Ba3TeS2 in P-3m1 by r2SCAN+rVV10 => bulk modulus 41 GPa
Al₃MoO₆ in R3, no. 146 by r2SCAN+U => shear modulus 123 GPa, Young's modulus 314 GPa
Ba₂BiRhO₅ in Cmcm, no. 63 by HSEsol => net moment 0.00 μB/atom
ZnTa3S6 in P6322, (0001) surface by r2SCAN meta-GGA => work function 4.56 eV
Lu₂Zr₃C₂O₄ in P-3m1, no. 164 by r2SCAN meta-GGA => energy of formation -2.57 eV/atom
ScHf3N4 in Pm-3m by DFT-LDA => bulk modulus 287 GPa
SrLaAlTiO6 in F-43m by r2SCAN meta-GGA => calculated least direct gap 3.29 eV
Ga11AlO18 in Cm by r2SCAN+rVV10 => volume 10.3 Å³/atom